Computed values

Formula & Symmetry & System & Theory & Mean Hubbard parameter U from linear-response calculations [eV] & Mean linear-response V (metal–ligand) [eV] & d-orbital contribution to the valence band maximum from PBEsol+U+V [%] \\
\hline
LuCuO3 & Pnma & element: Cu & PBEsol+U+V & 11.97 & 0.89 & 2 \\